Computed values

Formula & Space group & Case & Method & r2SCAN+U BTE 4ph share of heat-carrying phonon scattering at T = 150 K [%] & MFP above which phonons contribute half of κL at 150 K from the Boltzmann transport equation with r²SCAN+U [nm] \\
\hline
CuMoO₄ & P2₁/c, #14 & temperature: 150 & r2SCAN+U & 23.0 & 14.3 \\